Computed values

LAK on r2SCAN geometries predicts that an O atom (bonded to 2 In and 1 Ga; 3.37 Å from the defect) at an O vacancy (charge 0; the missing O was bonded to 2 In and 1 Ga; nearest metals In at 1.5 Å, Ga at 1.9 Å, Zn at 3.0 Å, In at 3.1 Å and Ga at 3.4 Å) in underdense amorphous InGaZnO4 of density 4.75 g/cm³ (remark: such values missed their lab check; a learned potential made the glass; includes a lasting rearrangement of the glass) has a C_Q(¹⁷O) of 4.87 MHz.